tetragonal lanthanum oxyiodide in P4/nmm, no. 129
functional: r²SCAN with spin-orbit coupling
spin splitting at the top of the valence band with the r2SCAN meta-GGA: 0.000 meV
Rashba parameter at the VBM (r2SCAN): 0.00 eV Å
r2SCAN spin splitting at the conduction band minimum: 0.000 meV
r²SCAN conduction-band-edge Rashba constant: 0.00 eV Å
valley splitting Δ_v of the valence band edge at the r²SCAN level: 0.000 meV

Cu2GeI4 in C2/m
functional: r²SCAN with spin-orbit coupling
spin splitting at the top of the valence band with the r2SCAN meta-GGA: 0.000 meV
Rashba parameter at the VBM (r2SCAN): 0.00 eV Å
r2SCAN spin splitting at the conduction band minimum: 0.000 meV
r²SCAN conduction-band-edge Rashba constant: 0.00 eV Å
valley splitting Δ_v of the valence band edge at the r²SCAN level: 0.000 meV

tetragonal TlBi(AsO4)2 in I-4, no. 82
functional: r²SCAN with spin-orbit coupling
spin splitting at the top of the valence band with the r2SCAN meta-GGA: 2 meV
r2SCAN spin splitting at the conduction band minimum: 0.000 meV
r²SCAN conduction-band-edge Rashba constant: 0.00 eV Å
valley splitting Δ_v of the valence band edge at the r²SCAN level: 2 meV

Be3ZnPo2Te2 in Pm
functional: r²SCAN with spin-orbit coupling
spin splitting at the top of the valence band with the r2SCAN meta-GGA: 21 meV
Rashba parameter at the VBM (r2SCAN): 0.87 eV Å
fraction of the valence-band-edge spin texture along a single axis (r2SCAN): 98 %
r2SCAN overall share of valence-band-edge spins along a single axis: 95 %
r2SCAN spin splitting at the conduction band minimum: 3 meV